Formula	Symmetry	System	Theory	Remark	net spin moment [μB per atom]
trigonal Ga2NiRh3	P-3m1	+2.25% shear, axes [0001] and [11-20]	r²SCAN	doubtful: two programs disagree under PBEsol	0.30